compound; system; functional; remark; energy of the segregated solute minus that of the solute on an interstitial site in bulk Ru [eV]
B at the (11-22)[1-100] symmetric tilt grain boundary in hcp Ru; most stable interstitial site, one solute atom per 0.95 nm²; r²SCAN; this method missed its lab check; -1.52